{"formula": "PdSrGe2", "sg": "Cmcm, orthorhombic", "xc": "DFT-r2SCAN", "resistivity times mean free path along worst axis [×10⁻¹⁶ Ω m²]": 30.9}
{"formula": "Cu3PdSc4", "sg": "P4/mmm, tetragonal", "xc": "DFT-r2SCAN", "resistivity times mean free path along worst axis [×10⁻¹⁶ Ω m²]": 10.9}
{"formula": "Pt4Sc3Ca", "sg": "P4/mmm, tetragonal", "xc": "DFT-r2SCAN", "resistivity times mean free path along worst axis [×10⁻¹⁶ Ω m²]": 13.9}
{"formula": "Ta4MgSe8", "sg": "P63/mmc, hexagonal", "xc": "DFT-r2SCAN", "resistivity times mean free path along worst axis [×10⁻¹⁶ Ω m²]": 87.8}